Simulation summary

NaH (I4/mmm), neutral H interstitial, under +0.5% of biaxial strain in the (001) plane, 32-atom cell by PBE+D3 => calculated widest gap near the Fermi level 2.129 eV, calculated gap between filled and empty levels 0.473 eV
GeSiO4 (C2, #5), neutral missing O atom (VO) (site 3 of 5), 36-atom simulation cell by DFT-r2SCAN => calculated widest gap near the Fermi level 4.727 eV, calculated gap between filled and empty levels 4.727 eV